Computed values

hydroxylated (1̄11) surface of monoclinic HfO₂ with 2.3 terminal and 2.3 bridging OH groups per nm², Si atom (in CH3Cl2Si; bonded to C and 2 Cl, and to O of the surface) of reacted SiMeCl3 (split into CH3Cl2Si (on Hf and O) and Cl (on Hf)), θ = 0.76 nm⁻² by r²SCAN ΔSCF on r²SCAN+rVV10 geometries (remark: not checked against measurements; other products may be lower) → core-level Si 2p3/2 binding-energy shift (relative to Si bonded to C and 3 Cl in gaseous SiMeCl3) -1.63 eV, initial-state part of the Si 2p3/2 shift (relative to Si bonded to C and 3 Cl in gaseous SiMeCl3) -0.63 eV, final-state (screening) part of the Si 2p3/2 shift (relative to Si bonded to C and 3 Cl in gaseous SiMeCl3) -1.00 eV